Crystal, Case, Method, Remark, Result
clean TiN(100) surface, "surface Ti atom (bonded to 5 N, and to Cl of the adsorbate; level with the adsorbate-free surface's top heavy atom; one of 5 alike) beside reacted WCl6 (split into Cl4W (on N and Ti) and 2 × Cl (on Ti)), surface concentration Γ = 0.86 nm⁻²", r2SCAN ΔSCF on r2SCAN+rVV10 geometries, "its lab check passed, but had no case like this; other products may be lower", Ti 2p3/2 core-level shift with respect to the substrate line 0.28 eV; initial-state contribution to the Ti 2p3/2 core-level shift relative to the substrate peak 0.38 eV; Ti 2p3/2 final-state shift vs. the substrate line -0.10 eV
pristine C54 TiSi2(001), "surface Ti atom (bonded to 8 Si, and to N of the adsorbate; 0.1 Å above the adsorbate-free surface's top heavy atom) beside intact adsorbed W(NtBu)2(NMe2)2, surface concentration Γ = 0.64 nm⁻²", RPBE ΔSCF on r2SCAN+rVV10 geometries, "its lab check passed, but had no case like this; the thin slab distorts; the surface is metastable, as it has a lower form; partly dissociated, with a bond stretched by over 18%; a bond of the surface opens", Ti 2p3/2 core-level shift with respect to the substrate line 0.66 eV
hydroxylated (001) surface of anatase TiO2 with 4.7 terminal OH groups per nm², "Ti atom (in C12H30N3Ti; bonded to 3 N, and to O of the surface) of the adsorbed product of the step O-H* + Ti(NEt2)4 → O-Ti(NEt2)3* + HNEt2, surface concentration Γ = 0.78 nm⁻²", HSE06 ΔSCF on r2SCAN+rVV10 geometries, not checked against measurements; the real surface's full reconstruction is left out; the product may have lower forms; less sure for a transition metal in a compound, core-level Ti 2p3/2 binding-energy shift (relative to Ti bonded to 4 N in gaseous Ti(NEt2)4) 0.38 eV